Calculated properties

Calculations on TiAlCsO₄ (space group F4̄3m) (temperature: 1200) with PET-MAD corrected by r2SCAN yield a mean linear thermal expansion from 300 K to 1200 K in dynamics under a potential corrected by DFT of 0.8 10⁻⁶/K, a largest less least expansion among the cell's axes, from 300 K to 1200 K, in dynamics under a potential corrected by DFT of 0.0 10⁻⁶/K and a size of the mean linear thermal expansion from 300 to 1200 K of 0.8 10⁻⁶/K.

With PET-MAD corrected by r2SCAN, we obtain for AlPO4 (space group Cc) (temperature: 1200) a mean linear thermal expansion from 300 K to 1200 K in dynamics under a potential corrected by DFT of 6.8 10⁻⁶/K and a size of the mean linear thermal expansion from 300 to 1200 K of 6.8 10⁻⁶/K.

With PET-MAD corrected by r2SCAN, we obtain for calcite lutetium borate (space group R3̄c) (temperature: 1200) a mean linear thermal expansion from 300 K to 1200 K in dynamics under a potential corrected by DFT of 5.8 10⁻⁶/K, a largest less least expansion among the cell's axes, from 300 K to 1200 K, in dynamics under a potential corrected by DFT of 13.5 10⁻⁶/K and a size of the mean linear thermal expansion from 300 to 1200 K of 5.8 10⁻⁶/K.

Calculations on Sc₄Ba₃O₉ (space group R3̄m) (temperature: 1200) with PET-MAD corrected by r2SCAN yield a mean linear thermal expansion from 300 K to 1200 K in dynamics under a potential corrected by DFT of 13.3 10⁻⁶/K and a size of the mean linear thermal expansion from 300 to 1200 K of 13.3 10⁻⁶/K.